Simulation summary

ScRh$_3$C (Pm-3m, cubic), titanium dopant on a scandium site, 1 in 8; r2SCAN+D3(BJ)-ATM (remark: doubtful); energy of substitution 1.46 eV
ordered AlP$_{0.25}$As$_{0.5}$Sb$_{0.25}$ (I-42m, tetragonal), (100) face, 14.4 Å film; r2SCAN+rVV10; electron affinity 4.68 eV
Al$_2$Ge$_2$O$_7$ (P2$_1$/m, monoclinic), neutral germanium-site vacancy (site 1 of 2), 44-atom cell; MS-B86bl; net magnetic moment of the simulation cell (spin only) 2 μB; maximum local spin moment 0.687 μB
BaPdTe (P63/mmc), neutral Te vacancy, 24-atom cell, from the pure elements; PET-OMat-S (machine-learned potential); formation enthalpy 3.95 eV
ordered Ta$_{0.5}$Nb$_{2.5}$Ir (P-4m2, tetragonal), hafnium dopant on a niobium site (site 2 of 2), 1 in 20; r2SCAN+SOC (remark: doubtful: it includes the strain energy of another functional's geometry); energy of substitution -0.18 eV
MgScAu$_2$Si$_2$ (Amm2, orthorhombic), tin dopant on a silicon site, 1 in 8; r²SCAN; energy of substitution 0.59 eV
Hf$_2$Ta$_3$WSn$_2$ (Pm, monoclinic); r²SCAN (remark: doubtful: it includes the strain energy of another functional's geometry); alloy formation enthalpy from the P21/m parent compounds HfW$_2$Sn and HfTa$_2$Sn -27.85 meV/atom
TiMnCu$_4$Ga$_2$ (P4/mmm, tetragonal), tantalum dopant on a titanium site, 1 in 4; BEEF-vdW (remark: doubtful: it includes the strain energy of another functional's geometry); energy of substitution 1.09 eV
Zr$_2$Pt$_9$Sn (P4/mmm, tetragonal); PBEsol; electronic density of states near the Fermi level (within about 0.4 eV) 0.253 states/eV per atom
MgZn$_6$Se$_5$Te$_2$ (R3m, rhombohedral), neutral selenium-site vacancy (site 1 of 5), 42-atom cell; HSE06; mean outward NN displacement Δr around the defect -0.021 Å; maximum change in position of a host atom 0.890 Å
RbZn2BO3Br2 (R32), neutral Br vacancy, 36-atom cell; HSE06; mean outward NN displacement Δr around the defect -0.216 Å; maximum change in position of a host atom 0.216 Å
beta-cristobalite silica (I-42d, tetragonal); MACE-MPA-0 (machine-learned potential); bulk modulus K 25 GPa; vs measured: SiO2 (amorphous): bulk modulus = 38 GPa (293 K)
ordered Hf$_{2.5}$Zr$_{0.5}$C$_2$N (P3m1, trigonal), neutral carbon-site vacancy (site 3 of 4), 48-atom cell; r²SCAN; electronic density of states near the Fermi level (within about 0.4 eV) 0.200 states/eV per atom
ordered Al$_{0.5}$Ga$_{0.5}$P$_{0.25}$As$_{0.5}$Sb$_{0.25}$ (P1, triclinic); HSE06; direction-averaged hole mass m$_h$ (harmonic mean) 0.214 mₑ; alloy formation enthalpy from the I-4 parent compounds Ga$_4$PAs$_2$Sb and Al$_4$PAs$_2$Sb 2.982 meV/atom
Ge$_4$Si$_9$C (Cm, monoclinic), neutral silicon-site vacancy (site 9 of 9), 28-atom cell; r²SCAN; electronic density of states near the Fermi level (within about 0.4 eV) 0.158 states/eV per atom
Mg$_4$GaSn$_3$ (P4/mmm, tetragonal), neutral interstitial tin, 32-atom cell; r2SCAN+SOC (remark: doubtful); electronic density of states near the Fermi level (within about 0.4 eV) 0.406 states/eV per atom